Simulation summary

CuScSi₂O₆ (space group R32) by HSE06 hybrid DFT (remark: doubtful) -> hole mass (harmonic mean over directions) 3.355 m_e
Al₅As₄Sb (space group R3m) by optB86b-vdW -> hole mass (harmonic mean over directions) 0.275 m_e
KLaSe₂ (space group P6₃/mmc) by DFT-LDA -> hole mass (harmonic mean over directions) 0.967 m_e
Y₂OSeF₂ (space group R-3m) by r2SCAN meta-GGA -> hole mass (harmonic mean over directions) 0.712 m_e
NaY₂AgSe₄ (space group P2/m) by MS2 (remark: doubtful) -> hole mass (harmonic mean over directions) 0.604 m_e
RbK₄AgO₂Te (space group P4/mmm) by HSE06 hybrid DFT -> hole mass (harmonic mean over directions) 1.396 m_e, energy of mixing from Rb5AgO2Te and K5AgO2Te in the P4/mmm structure 0.480 meV/atom
Cd₄ZnS₅ (space group R3m) by DFT (PBEsol) -> hole mass (harmonic mean over directions) 0.306 m_e
YBiO₄ (space group P2/c) by mTASK (remark: doubtful) -> hole mass (harmonic mean over directions) 2.715 m_e